First-principles data

- silicon (space group Fd-3m) substitutionally doped with nitrogen to 7.7×10²⁰ atoms/cm³ (1.56 atomic percent), neutral impurities periodically arranged on sites of 3m symmetry, undoped crystal's r2SCAN cell dimensions, no spin-orbit interaction: HSE06 on r2SCAN geometries (remark: not checked against measurements; another form is close in energy, and other methods may prefer it) shift on doping of the lowest level into which the valence band edge splits (majority spin) -0.068 eV, spectral weight of the lowest level into which the valence band edge splits (majority spin) 61 %, shift on doping of the second-lowest level into which the valence band edge splits (majority spin) 0.102 eV, spectral weight of the second-lowest level into which the valence band edge splits (majority spin) 28 %
- SiO2/Si0.75Ge0.25(110) stack with the Si0.75Ge0.25 coherently strained to silicon, Si atom (bonded to 1 H at 1.60 Å and 3 Si at 2.32 to 2.34 Å; bonded to the added H; 6.3 Å into the Si0.75Ge0.25 from the interface) at interstitial H (charge +1; 7.8 Å into the Si0.75Ge0.25 from the interface) in a stack: HSE06 ΔSCF (remark: atoms' shifts narrowly missed their lab check; one small model of the interface; the frozen core made Si's shifts 12% too large in test molecules) core-level Si 2p binding-energy shift (relative to the mean line inside the Si0.75Ge0.25 without the defect) 1.10 eV